Computed values

Compound; Space group; System; Method; Volume per atom [Å^3/atom]
Br6 Cs2 In1 Lu1; P2₁/c; -; GGA-PBE; 41.3
CsVF4; P4/mbm; -; r2SCAN+U; 16.5
Ce1 Cs2 I6; P4/mnc; NM calculation; GGA-PBE; 51.3
Ca2 Cr1 N4 Si1; C2; -; r2SCAN+rVV10; 12.4
Ru2 Si2 V1; C2/m; -; GGA-PBE; 13.6
Ba1 Li2 O4 Ti1; I-42m; -; HSE; 13.3
Cr1 Fe1 O4; Pc; -; r2SCAN+U; 9.8
As1 H1 Si1; R-3; -; r²SCAN; 18.0